DFT results

With r²SCAN+rVV10, we obtain for the strontium sulfide (100) (Fm-3m)/copper indium diselenide (110) (I-42d) interface a work of separation of 0.392 J/m², a shortest distance across of 2.61 Å and an interface dipole of -1.13 eV.
Calculations on the titanium(10-11) (P6_3/mmc)/beryllium telluride (110) (F-43m) interface with r²SCAN+rVV10 (remark: this method failed a lab check: work of separation) yield a work of separation of 1.96 J/m².